Simulation summary

formula	space group	system	method	remark	result	measured
monoclinic Ga2Se3	-	P atom occupying a Ga lattice site (site 2 of 2), on 1 of 12 sublattice sites	GAM	doubtful: it includes the strain energy of another functional's geometry	substitution energy E_sub 2.20 eV	-
orthorhombic Zr2ZnSi	Amm2	neutral Si monovacancy, 28-atom supercell	HISS	-	D(E) averaged from about 0.4 eV below to about 0.4 eV above EF 0.525 states/eV per atom	-
monoclinic NbI5	P2_1/c	S atom occupying an I lattice site (site 2 of 5), on 1 of 20 sublattice sites	r2SCAN+D3(BJ)+SOC	-	calculated maximum bandgap in the neighbourhood of the Fermi energy 0.431 eV; calculated HOMO-LUMO energy gap ΔEHL 0.000 eV	undoped NbI5 (phase not stated): band gap 1.0 eV
orthorhombic CaMg2Ir	Cmcm	-	GGA-PBEsol	-	atomic volume 21.6 Å^3/atom	-